We ran r2SCAN meta-GGA on Co₅Ni₂In₁₁ (space group C2) and found that its bulk modulus is 90 GPa.